{"formula": "TiTa6Nb", "sg": "Amm2", "xc": "r²SCAN", "main component V_zz of the EFG tensor at Ti [×10²¹ V/m²]": -0.46, "asymmetry parameter of the electric field gradient at Ti": 0.27, "magnitude of the Ti quadrupole coupling constant [MHz]": 2.77, "max. NQR freq. (Ti) [MHz]": 0.589, "main component V_zz of the EFG tensor at Nb [×10²¹ V/m²]": -2.94, "asymmetry parameter of the electric field gradient at Nb": 0.15}
{"formula": "Pb2U3S8", "sg": "C2/m, no. 12", "xc": "HSE", "theoretical minimum direct band gap [eV]": 2.09}